Calculated properties

Task: estimate the rVV10 result for FeMnTe2 (space group P-4m2) (remark: doubtful: the cells may be in different spin or electronic states, so their differences needn't come from the stated change).
Answer: electronic density of states near the Fermi level (within about 0.2 eV) 0.505 states/eV per atom, Fermi-surface average of v_F 3.693 10⁵ m/s, near-E_F spin polarization 28.51 %, G_Hill 23.33 GPa, E_VRH 59.16 GPa and single-crystal elastic constant C11 92.08 GPa

Q: What does DFT-PBEsol give for Ba2MgAl7 (space group P-4m2) (on the lattice of Ba2ZnAl7) (remark: doubtful)?
A: The electronic density of states near the Fermi level (within about 0.2 eV) is 0.276 states/eV per atom.